Simulation summary

According to r2SCAN+rVV10, La2Pd2S5 [P2_1/m] has a net moment of 0.00 μB per atom.
According to r2SCAN+rVV10, MgTaSbO6 [P-421m] has a net moment of 0.00 μB per atom.
At the r2SCAN level, Mg2Cr5C3 [R-3m] (remark: the magnetic order is undecided) shows a net moment of 0.20 μB per atom.
According to r2SCAN, Ag2OF [P-6m2] has a net moment of 0.00 μB per atom.
At the HSE06 level, Mg4V3O7 [R-3] shows a net moment of 0.00 μB per atom.
According to r2SCAN, SrCu2RhN3 [Cmc2_1] has a net moment of 0.00 μB per atom.
According to r2SCAN, SrYO2 [C2/m] (remark: the magnetic order is undecided) has a net moment of 0.01 μB per atom.
At the r2SCAN+U level, Li2Zn4Co2Mn3TiO16 [P2_1] (remark: the magnetic order is undecided) shows a net moment of 0.32 μB per atom.